{"formula": "gas-phase ligand exchange Rh(hfac)(CO)2 + SiH2I2 → RhI(CO)2 + SiH2IOC(CF3)(CHC(CF3)(O))", "case": "hfac: hexafluoroacetylacetonate", "xc": "ωB97X-D3(BJ)", "Rh-I distance (new bond in the first product) [Å]": 2.53, "Rh-I Mayer bond order (new bond in the first product)": 0.92, "Hirshfeld charge on the Rh in the first product [e]": 0.21, "Si-O distance (new bond in the second product) [Å]": 1.68, "Si-O Mayer bond order (new bond in the second product)": 1.08, "Hirshfeld charge on the Si in the second product [e]": 0.36}